{"formula": "orthorhombic TlCu2TaS4", "sg": "Ama2, orthorhombic", "case": "electrons as charge carriers", "xc": "r2SCAN with spin–orbit coupling", "Seebeck coefficient at 300 K (doping 1e+18 per cm³) [μV/K]": -579, "Seebeck coefficient at 300 K (doping 1e+19 per cm³) [μV/K]": -382, "Seebeck coefficient at 300 K (doping 1e+20 per cm³) [μV/K]": -195, "Seebeck coefficient at 300 K (doping 1e+21 per cm³) [μV/K]": -76}